DFT results

| crystal | symmetry | system | method | remark | result |
|---|---|---|---|---|---|
| barium magnesium tungstate | P4/mmm, No. 123 | ordered P4/mmm structure with 33% unlike-atom pairs | HSE06 | doubtful: it includes the strain energy of another functional's geometry | energy relative to the Fm-3m order 206.3 meV/atom |
| GeHgSr2 | P4/mmm, No. 123 | ordered P4/mmm structure with 67% unlike-atom pairs | PBEsol+D3 | doubtful: it includes the strain energy of another functional's geometry | energy relative to the Fm-3m order 51.87 meV/atom |
| MgPd2Zn | Pm-3m, No. 221 | - | r2SCAN+SOC | - | energy relative to the Fm-3m order 3.361 meV/atom |
| Ba2O6SnTi | P4/mmm, No. 123 | ordered P4/mmm structure with 33% unlike-atom pairs | r2SCAN0 | doubtful: it includes the strain energy of another functional's geometry | energy relative to the Fm-3m order 11.48 meV/atom |
| Ba2GeO6Zr | P4/mmm, No. 123 | ordered P4/mmm structure with 33% unlike-atom pairs | HSE12 | doubtful: it includes the strain energy of another functional's geometry | energy relative to the Fm-3m order 52.09 meV/atom |
| Ba2O6ScSn | P4/mmm, No. 123 | ordered P4/mmm structure with 33% unlike-atom pairs | HSE06 | doubtful: it includes the strain energy of another functional's geometry | energy relative to the Fm-3m order 16.86 meV/atom |
| MgZrF6 | P4/mmm | P4/mmm order with 67% unlike pairs | HSE06 | - | energy relative to the Fm-3m order 85.88 meV/atom |
| In2PdRh | P4/mmm, No. 123 | ordered P4/mmm structure with 33% unlike-atom pairs | MACE-MPA-0 (machine-learned potential) | - | energy relative to the Fm-3m order -14.65 meV/atom |
| AuBa2O6Y | P4/mmm, No. 123 | ordered P4/mmm structure with 33% unlike-atom pairs | LDA | doubtful: it includes the strain energy of another functional's geometry | energy relative to the Fm-3m order 158.9 meV/atom |
| AlGaO2Sr6 | P4/mmm, No. 123 | ordered P4/mmm structure with 33% unlike-atom pairs | HISS | doubtful: it includes the strain energy of another functional's geometry | energy relative to the Fm-3m order -0.259 meV/atom |
| Co6NiTi | P4/mmm, No. 123 | ordered P4/mmm structure with 33% unlike-atom pairs | N12 | doubtful: it includes the strain energy of another functional's geometry | energy relative to the Fm-3m order -20.87 meV/atom |
| BiPd2Y | P4/mmm, No. 123 | ordered P4/mmm structure with 33% unlike-atom pairs | RPA@r2SCAN | - | energy relative to the Fm-3m order 138.8 meV/atom |
| AgH6Sb | P4/mmm, No. 123 | ordered P4/mmm structure with 33% unlike-atom pairs | WC | doubtful: it includes the strain energy of another functional's geometry | energy relative to the Fm-3m order 64.67 meV/atom |
| GaMgNi2 | P42/mmc, No. 131 | - | SOGGA | doubtful | energy relative to the Fm-3m order 14.18 meV/atom |
| Co2ScSn | Pm-3m, No. 221 | - | LDA | doubtful | energy relative to the Fm-3m order 161.3 meV/atom; Poisson's ratio (Hill average) 0.303; longitudinal speed of sound in a polycrystal 5.202 km/s; transverse speed of sound in a polycrystal 2.768 km/s; elastic Debye temperature 381.6 K |
| Ir2ZnAl | P4/mmm | - | PBEsol | - | energy relative to the Fm-3m order 15.36 meV/atom |